Computed values

## Sc2BaTe4O12 [P-1], -3.6% strain along [100], no Poisson relaxation
GGA-PBEsol results
strong-absorption edge at α = 10 × 10⁴ cm⁻¹: 3.644 eV
R(589 nm): 15.27 %
RI at 589 nm: 2.283
k at 589 nm: 0.000
RI at 193 nm: 2.023
k at 193 nm: 1.375

## PbNi5As [P4/mmm], with the lattice vectors of Ni5GeAs
PBEsol+DMFT results
largest local d moment surviving at long times in the paramagnet: 0.060 μ_B
largest instantaneous d-shell moment m_inst: 0.959 μ_B
quasiparticle mass renormalization: 1.302